First-principles data

r2SCAN with HSE06 band edges gives a Eu-for-In substitution ($\mathrm{Eu_{In}}$) in cubic In$_{6}$PtGe$_{2}$O$_{9}$ (space group Fm-3m) a photoluminescence linewidth at 300 K for recombination of a valence-band hole with the defect in charge state 0 of 0.40 eV.